Relaxed structures from a DFT study of Y on Hf's site next to Zr on Hf's site in HfO2 (P21/c)

They can include metastable forms, forms that only their symmetry keeps from distorting, and reference structures, such as a clean host or a free molecule. Many lattices were held, and may come from another functional. Learned potentials proposed many of the starting structures, and made any amorphous part.

A supercell with the defect (46 Hf, 96 O, 1 Y and 1 Zr atoms, net moment 1 μB), relaxed in HSE06:
144
Lattice="-4.2489 10.3633 -5.2169 4.2489 10.3633 5.2169 11.0918 -5.1816 -5.2374" pbc="T T T"
Y 7.739 5.33 -8.987
O 6.153 6.57 -7.86
O 6.587 3.792 -7.702
O 6.644 9.067 -7.728
O 8.486 0.899 -7.056
O 3.347 6.04 -7.029
O 8.457 11.211 -7.018
O 8.589 6.109 -6.915
Hf 5.073 4.966 -6.757
Hf 5.057 10.165 -6.769
Hf 7.289 2.374 -6.321
Hf 2.191 7.557 -6.317
Hf 7.2 7.632 -6.275
O 9.024 8.56 -6.106
O 9.005 -1.698 -6.028
O 3.905 3.453 -6.036
O 8.987 3.55 -6.025
O -1.217 8.649 -6.015
O 3.917 8.635 -6.034
O 10.8 -3.885 -5.41
O 5.739 1.257 -5.355
O 10.846 1.27 -5.354
O 10.841 11.587 -5.354
O 0.64 6.421 -5.349
O 5.709 6.432 -5.308
O 10.881 6.416 -5.334
O 0.637 11.61 -5.343
O 5.722 11.611 -5.34
O 6.212 3.931 -5.111
O 1.108 9.102 -5.117
O 6.211 9.106 -5.12
O 8.05 1.726 -4.439
O 2.917 6.918 -4.409
O 8.012 6.918 -4.421
O 2.931 12.089 -4.425
O 8.021 12.09 -4.427
O -2.172 12.194 -4.414
Hf 9.771 -2.382 -4.15
Hf 9.758 7.963 -4.158
Hf 9.739 13.156 -4.165
Hf 4.647 2.808 -4.149
Hf 9.755 2.819 -4.149
Hf -0.446 7.963 -4.146
Hf 4.628 7.983 -4.128
Zr -0.464 13.181 -4.142
Hf 4.649 13.17 -4.147
Hf 6.868 0.217 -3.714
Hf 11.979 0.225 -3.71
Hf 1.762 5.385 -3.702
Hf 6.859 5.395 -3.693
Hf 11.992 5.403 -3.702
Hf 1.769 10.578 -3.708
Hf 6.865 10.583 -3.698
Hf 11.979 10.574 -3.721
Hf 6.87 15.763 -3.71
O 8.593 9.493 -3.462
O 8.585 -0.866 -3.429
O 3.491 4.325 -3.435
O 8.58 4.316 -3.419
O 3.494 9.516 -3.431
O 3.48 14.676 -3.426
O 8.594 14.694 -3.442
O -1.503 9.443 -3.339
O 10.412 11.672 -2.752
O 5.301 1.337 -2.739
O 10.407 1.352 -2.74
O 0.2 6.505 -2.726
O 5.3 6.524 -2.715
O 10.405 6.517 -2.742
O 0.198 11.677 -2.705
O 5.306 11.702 -2.729
O 5.302 16.885 -2.739
O 5.788 -1.333 -2.511
O 5.788 3.847 -2.509
O 0.668 3.851 -2.499
O 10.887 3.853 -2.523
O 0.787 9 -2.481
O 5.786 9.03 -2.511
O 10.895 9.02 -2.519
O 0.68 14.212 -2.492
O 5.787 14.21 -2.51
O 2.491 0.86 -1.793
O 7.602 0.874 -1.827
O 2.51 6.032 -1.812
O 7.604 6.046 -1.807
O 12.715 6.055 -1.831
O 2.504 11.233 -1.809
O 7.613 11.225 -1.824
O 2.507 16.41 -1.819
Hf 9.334 10.144 -1.555
Hf 4.215 -0.219 -1.532
Hf -0.902 4.97 -1.526
Hf 4.236 4.967 -1.533
Hf 9.325 4.969 -1.538
Hf -0.745 10.075 -1.511
Hf 4.222 10.152 -1.531
Hf -0.9 15.326 -1.537
Hf 4.222 15.327 -1.54
Hf 1.329 2.388 -1.08
Hf 6.434 2.381 -1.095
Hf 11.534 2.377 -1.104
Hf 1.364 7.524 -1.08
Hf 6.439 7.562 -1.089
Hf 11.554 7.563 -1.097
Hf 1.336 12.742 -1.079
Hf 6.439 12.738 -1.092
Hf 1.315 17.913 -1.093
O 3.064 3.467 -0.846
O 8.161 3.453 -0.82
O 13.218 3.47 -0.834
O 3.072 8.628 -0.809
O 8.162 8.638 -0.827
O 3.047 13.827 -0.806
O 4.874 6.442 -0.108
O 9.988 6.44 -0.129
O 4.873 11.619 -0.124
O 0.17 19.381 0.019
O 0.233 3.944 0.115
O 5.376 3.939 0.091
O 10.457 3.927 0.096
O 0.262 9.083 0.112
O 5.366 9.113 0.1
O 10.461 9.113 0.093
O 0.216 14.271 0.107
O 5.357 14.28 0.106
O 2.072 6.911 0.814
O 7.181 6.91 0.796
O 12.292 6.911 0.792
O 2.075 12.088 0.805
O 7.181 12.085 0.794
O 2.065 17.256 0.786
Hf 3.8 7.99 1.079
Hf 8.899 7.991 1.068
Hf 3.79 13.169 1.084
Hf 6.013 5.4 1.521
Hf 6.007 10.579 1.52
O 2.63 4.367 1.784
O 2.614 9.497 1.796
O 7.73 9.497 1.798
O 2.605 14.669 1.809
O 4.437 6.513 2.501
O 4.448 11.696 2.476
O 4.927 9.026 2.691
Hf 3.346 10.143 3.679
